Calculated properties

With r2SCAN ΔSCF on r2SCAN+rVV10 geometries, we obtain for an I atom (bonded to Ti, and to 2 Mo of the surface; one of 2 alike) of intact adsorbed TiI4 on bare Mo(110) slab (coverage 0.89 per nm²) (remark: not checked against measurements; partly dissociated, with a bond stretched by over 18%; at best metastable, as a reacted form is lower) a core-level I 3d5/2 binding-energy shift (relative to I bonded to Ti in gaseous titanium tetraiodide, after adding the adsorbate-free surface's work function) of -1.30 eV, an initial-state part of the I 3d5/2 shift (relative to I bonded to Ti in gaseous titanium tetraiodide, after adding the adsorbate-free surface's work function) of 0.84 eV and a final-state (screening) part of the I 3d5/2 shift (relative to I bonded to Ti in gaseous titanium tetraiodide, after adding the adsorbate-free surface's work function) of -2.14 eV.